First-principles data

AuAl2 (purple plague) (Fm-3m, cubic) (cubic fluorite phase, [111] tensile loading, zero lateral and shear stresses) was studied in r2SCAN meta-GGA, where its Young's modulus (at small strain) equals 142 GPa.

Within optB88-vdW//rev-vdW-DF2, the reaction SiHCH3* → SiCH3* + H* on Si-terminated C49-TiSi2(021) (axes a < c < b) (remark: the same calculation in rev-vdW-DF2 missed its lab check) is found to have an activation barrier from the adsorbed reactant of 0.32 eV.

Cu(111) slab, initially bare, with F surface coverage of 27.3 atoms per square nanometre (0.66 nm² surface cell) was studied in r2SCAN+rVV10 (remark: a rebuilt layer, which a real surface needn't reach), where its mean Bader charge before the modification (lifted surface Cu bonded to 5 F of the added atoms) equals -0.03 e, its mean Bader charge after the modification (lifted surface Cu bonded to 5 F of the added atoms) equals 1.31 e, its mean length of the intact back bonds to Cu before the modification (lifted surface Cu bonded to 5 F of the added atoms) equals 2.518 Å and its mean length of the intact back bonds to Cu after the modification (lifted surface Cu bonded to 5 F of the added atoms) equals 3.090 Å.

Within HSE06 hybrid DFT, polar orthorhombic (Pca21) HfO2 with Lu on 6.25% of the cation sites and Nb on 6.25% of the cation sites (stress-free, one quasi-random Hf28Lu2Nb2O64 cell, single domain, axis 1 the long one and 3 along the polarization as counted from fluorite) (remark: not checked against measurements) is found to have an elastic constant C11 of 358 GPa, an elastic constant C22 of 411 GPa, an elastic constant C33 of 404 GPa, an elastic constant C23 of 130 GPa, an elastic constant C13 of 101 GPa and an elastic constant C12 of 135 GPa.

the surface reaction CH2NCH(a) → CH2NC(a) + H(a) on the N termination of ε-TaN(10-11) was studied in r2SCAN+rVV10//rev-vdW-DF2 (remark: not checked against measurements), where its reaction energy (each species adsorbed separately) equals 0.31 eV.

Within HSE06 + one-dimensional multiphonon theory, a W interstitial defect in α-gallium nitride (net magnetization 2 μB (q = +2), 1 μB (q = +1), metastable geometry for q = +2) (remark: the carrier changes its orbital on the way; such values missed their lab check badly, and real capture can be far faster) is found to have a direct multiphonon capture cross-section at 300 K (electron capture at charge +2) of 1.5e-14 cm², a direct multiphonon capture cross-section at 150 K (electron capture at charge +2) of 3e-14 cm², a direct multiphonon capture cross-section at 450 K (electron capture at charge +2) of 1.1e-14 cm², a direct multiphonon capture coefficient at 300 K (electron capture at charge +2) of 4e-07 cm³/s and an activation energy of the capture cross-section near 300 K (electron capture at charge +2) of -0.02 eV.

N-substituted m-phase ZrO2 (P21/c) with an anion-site N fraction of 3.12% and a compensating O-vacancy fraction of 1.56% (Zr32O61N2 supercell in its lowest-energy orientation, clamped to the -2% biaxially strained (001) plane of the polar phase) was studied in r2SCAN meta-GGA (remark: not checked against measurements), where its mean static permittivity (at fixed strain) equals 19.1, its static permittivity normal to the film (at fixed strain, with its long axis along the film's normal and its twofold axis in the film's plane) equals 16.7, its mean optical permittivity equals 4.96, its lowest principal static permittivity (at fixed strain) equals 16.3, its middle principal static permittivity (at fixed strain) equals 20.3 and its highest principal static permittivity (at fixed strain) equals 20.6.

the gas-phase dissociative electron attachment e⁻ + Nb(vinyl)Cl4 → NbCl4 + C2H3⁻ was studied in ωB97M-V//ωB97X-D3(BJ) (remark: not checked against measurements), where its thermochemical threshold energy at 0 K equals 1.20 eV.

Within rev-vdW-DF2, the reaction P2* → 2 P* on Al-terminated Al3Ta(110) (remark: not checked against measurements) is found to have a reaction energy (each species adsorbed separately) of 0.24 eV.

the reaction HCHO* → HCO* + H* on Ir(111) precovered with 3.9 CH per nm² (1.03 nm² cell) was studied in rev-vdW-DF2 (remark: the saddle is mainly another motion than the bond's breaking), where its C-H distance in the transition state (breaking bond) equals 1.16 Å, its magnitude of the transition state's imaginary frequency (rigid slab) equals 124 cm-1, its net Bader charge on the adsorbate in the transition state equals -0.42 e and its zero-point correction to the forward barrier equals -0.06 eV.

Within r2SCAN+rVV10, tetragonal (P42/nmc) Hf0.5Zr0.5O2 with Y on 6.25% of the cation sites and Ta on 6.25% of the cation sites (stress-free, one quasi-random Hf14Zr14Y2Ta2O64 cell) is found to have an effective coordination number of Y of 7.7, a mean bond length of Y of 2.307 Å, an effective coordination number of Hf of 6.5, a mean bond length of Hf of 2.134 Å, an effective coordination number of Zr of 6.7 and a mean bond length of Zr of 2.155 Å.

gaseous HfFCl (name: chlorofluorohafnium) was studied in CCSD(T)//ωB97X-D3(BJ) (remark: not checked against measurements), where its anion vertical detachment energy equals 1.36 eV.

A Mg substitutional on In in ZnInGaO4 (indium gallium zinc oxide) (R3m, rhombohedral) (modeled as ordered, net charge -1 per defect, ignoring phonon scattering by free carriers, mean over all directions) was studied in r2SCAN + T-matrix and Boltzmann transport (remark: this method missed its lab check on dopants that give free carriers; the defect's scattering is probably a little low; the real, disordered material conducts heat much less well), where its threshold defect concentration (lowering the lattice thermal conductivity at 300 K by 10%) equals 1.3e+20 cm⁻³.

interfacial P in the Ir(111)/Si3N4(0001) coincidence interface (beta polymorph of Si3N4) (1 solute per 1.60 nm², 25:3 surface unit cell match, twist angle 30°, Si3N4 strain 3.2% and 3.2%) was studied in r2SCAN meta-GGA (remark: not checked against measurements; an idealized interface, with no sites tried inside the Si3N4; includes a transfer of charge that parted faces wouldn't have), where its free-surface segregation energy from a substitutional site in bulk Ir (negative if bound) (solute on the Si3N4 fracture surface) equals -1.21 eV.

Within r2SCAN+rVV10, initially bare NiAl(110), after adsorbing 17.3 N per nm² (0.92 nm² cell) (remark: a rebuilt layer, which a real surface needn't reach) is found to have a mean Bader charge before the modification (lifted surface Al bonded to 2 N of the added atoms) of 1.51 e, a mean Bader charge after the modification (lifted surface Al bonded to 2 N of the added atoms) of 2.26 e, a mean length of the intact back bonds to Ni before the modification (lifted surface Al bonded to 2 N of the added atoms) of 2.481 Å and a mean length of the intact back bonds to Ni after the modification (lifted surface Al bonded to 2 N of the added atoms) of 2.646 Å.

a rearranged form of amorphous Al2O3 with OH, after adsorbing 0.9 HF per nm² (1.11 nm² cell) was studied in r2SCAN+rVV10 (remark: a rebuilt layer, which a real surface needn't reach; from a provisional projection; one patch of a glass that a learned potential made), where its mean ICOHP of the intact back bonds to O before the modification (surface Al bonded to 1 F of the added atoms) equals -5.53 eV and its mean ICOHP of the intact back bonds to O after the modification (surface Al bonded to 1 F of the added atoms) equals -5.59 eV.